First-principles data

Crystal  Space group  Case  Theory  Remark  Result  experiment
orthorhombic La<sub>2</sub>RhGa<sub>3</sub>  Fmmm, orthorhombic  -  DFT-r2SCAN  -  rhodium electric field gradient (V<sub>zz</sub>) 14.8 ×10²¹ V/m²; asymmetry parameter η of the Rh EFG tensor 0.04  -
monoclinic ScV(PO<sub>4</sub>)<sub>2</sub>  C2/m, monoclinic  -  r2SCAN+U  -  bulk/shear modulus ratio 1.65; speed of sound (longitudinal) 7.53 km/s; sound velocity v<sub>T</sub> (shear mode) 4.36 km/s; Debye sound velocity v<sub>D</sub> 4.84 km/s; T<sub>Debye</sub> 643 K; minimum lattice thermal conductivity κ<sub>min</sub> 1.8 W m⁻¹ K⁻¹  -
tetragonal Ca<sub>2</sub>Pd<sub>3</sub>AuSi<sub>4</sub>  P-4m2, tetragonal  -  DFT-r2SCAN  -  unscreened Drude plasma frequency ħω_p 5.01 eV; −ε<sub>1</sub>/ε<sub>2</sub> at 633 nm 0.71; solar absorptivity of the opaque material 37 %; fraction of daylight transmitted by a 10-nm-thick film 44 %; average imaginary part of the interband relative permittivity (800–2500 nm) 27  -
orthorhombic Nb<sub>3</sub>W<sub>3</sub>Mo<sub>2</sub>  Immm, orthorhombic  -  DFT-r2SCAN  -  resistivity × MFP, worst axis 10.5 ×10⁻¹⁶ Ω m²  -
velikite (Cu<sub>2</sub>HgSnS<sub>4</sub>)  -  -  DFT-r2SCAN  -  sulfur electric field gradient (V<sub>zz</sub>) 9.24 ×10²¹ V/m²; asymmetry parameter η of the S EFG tensor 0.64; absolute value of the nuclear quadrupole coupling constant of sulfur 15.5 MHz; highest nuclear quadrupole resonance frequency of sulfur 8.28 MHz  -
Ta  P63/mmc  -  DFT-r2SCAN  -  density of states at the Fermi level with spin-orbit coupling 0.43 per eV per atom; cohesive energy per atom with spin-orbit coupling (SOC) 7.43 eV/atom  Ta (Im-3m): cohesive energy 782 kJ/mol (atomisation enthalpy)
hexagonal Sc<sub>2</sub>Co<sub>3</sub>Sn  P6<sub>3</sub>/mmc, hexagonal  -  DFT-r2SCAN  -  scandium electric field gradient (V<sub>zz</sub>) -0.75 ×10²¹ V/m²; asymmetry parameter η of the Sc EFG tensor 0.00; absolute value of the nuclear quadrupole coupling constant of scandium 3.97 MHz; highest nuclear quadrupole resonance frequency of scandium 0.850 MHz; cobalt electric field gradient (V<sub>zz</sub>) -0.64 ×10²¹ V/m²; asymmetry parameter η of the Co EFG tensor 0.65  -
Zr3NiIrPdAl3  P-6  193Ir Mössbauer spectrum  DFT-r2SCAN  -  δ(Ir) relative to metallic Ir 2.05 mm/s  -
rhombohedral WMnFe  R-3m, rhombohedral  -  DFT-r2SCAN  -  elastic stiffness constant C<sub>11</sub> 415 GPa; elastic stiffness constant C<sub>12</sub> 114 GPa; elastic stiffness constant C<sub>13</sub> 99.6 GPa; elastic stiffness constant C<sub>33</sub> 364 GPa; elastic stiffness constant C<sub>44</sub> 97.0 GPa; elastic stiffness constant C<sub>14</sub> 1.4 GPa  -
monoclinic La<sub>4</sub>AuIn  P2<sub>1</sub>/m, monoclinic  -  DFT-r2SCAN  -  CIE L* 83; CIELAB red-green coordinate a* -1; b* 5; C*<sub>ab</sub> 5  -
tetragonal Ca<sub>2</sub>Pd<sub>4</sub>AgSb<sub>3</sub>  P-4m2, tetragonal  -  DFT-r2SCAN  -  modulus of rigidity 14.3 GPa; elastic modulus 40.6 GPa; lateral contraction ratio ν 0.42; theoretical density 7.45 g cm⁻³; incompressibility K 86.1 GPa; universal anisotropy factor A<sub>U</sub> 0.82  -
Sr2ScZn3Sn4  P-4m2  -  DFT-r2SCAN  metallic, and in good metals electrons carry most of the heat  bulk/shear modulus ratio 2.00; speed of sound (longitudinal) 3.86 km/s; sound velocity v<sub>T</sub> (shear mode) 2.12 km/s; Debye sound velocity v<sub>D</sub> 2.36 km/s; T<sub>Debye</sub> 238 K; minimum lattice thermal conductivity κ<sub>min</sub> 0.52 W m⁻¹ K⁻¹  -
tetragonal Pd<sub>2</sub>VAl  P4/mmm, tetragonal  -  DFT-r2SCAN  -  resistivity × MFP, worst axis 16.5 ×10⁻¹⁶ Ω m²  -
orthorhombic Cu<sub>2</sub>MgO<sub>4</sub>  Pbcm, orthorhombic  -  r2SCAN shifted to the HSE06 gap  -  refractive index along the a axis at 589 nm 2.74; refractive index n<sub>b</sub> at 589 nm 3.62; refractive index at 589 nm for light polarized along c 3.97  -
orthorhombic SrPtBi<sub>2</sub>  Cmmm, orthorhombic  -  r2SCAN+rVV10  -  formation energy -0.65 eV/atom  -
triclinic C<sub>12</sub>H<sub>26</sub>N<sub>8</sub>O<sub>10</sub>Pt  P-1, triclinic  -  r2SCAN+rVV10 shifted to the HSE06 gap  -  refractive index at 589 nm in a direction 41° from the b axis 1.61; refractive index at 589 nm at 26° to the c axis 1.77; index of refraction at 589 nm along a principal axis tilted 25° from a 1.84  -
YRuIrP2  I-4m2  -  DFT-r2SCAN  -  absorption cross section per particle volume (C<sub>abs</sub>/V) for a small sphere immersed in water, 400 to 700 nm 16 μm²/μm³; absorption cross section per particle volume (C<sub>abs</sub>/V) for a small sphere immersed in water, 700 to 1350 nm 4.8 μm²/μm³  -
triclinic AcCuIrO<sub>5</sub>  P-1, triclinic  -  r2SCAN+U  -  formation energy -1.84 eV/atom  -
trigonal Mn<sub>2</sub>Ru(CN)<sub>6</sub>  P-31m, trigonal  -  DFT-r2SCAN  -  total magnetic moment per atom 0.00 μ_B/atom  -
RbU(PO4)2  P-3m1  -  r2SCAN+U shifted to the HSE06 gap  -  n<sub>∞</sub> 1.67; electronic dielectric constant 2.80; index of refraction at 589 nm 1.71; long-wavelength birefringence 0.026; 589 nm birefringence 0.026; Abbe number 24  -
orthorhombic HfCrFe  Imma, orthorhombic  -  DFT-r2SCAN  -  absorption cross section per particle volume (C<sub>abs</sub>/V) for a small sphere immersed in water, 400 to 700 nm 11 μm²/μm³; absorption cross section per particle volume (C<sub>abs</sub>/V) for a small sphere immersed in water, 700 to 1350 nm 3.5 μm²/μm³  -
orthorhombic HoOsB<sub>2</sub>  Pnma, orthorhombic  -  DFT-r2SCAN  -  Ho 5d PDOS at E<sub>F</sub> (states/eV/Ho atom) 0.23; Os 5d PDOS at E<sub>F</sub> (states/eV/Os atom) 0.75; B 2p PDOS at E<sub>F</sub> (states/eV/B atom) 0.18  -
KCo2In9  P6/mmm  -  DFT-r2SCAN  -  bulk elastic modulus 53 GPa  -
orthorhombic Sc<sub>5</sub>Zr<sub>5</sub>As<sub>6</sub>  Amm2, orthorhombic  -  DFT-r2SCAN  -  elastic stiffness constant C<sub>11</sub> 223 GPa; elastic stiffness constant C<sub>12</sub> 55.9 GPa; elastic stiffness constant C<sub>13</sub> 51.6 GPa; elastic stiffness constant C<sub>22</sub> 218 GPa; elastic stiffness constant C<sub>23</sub> 81.0 GPa; elastic stiffness constant C<sub>33</sub> 212 GPa  -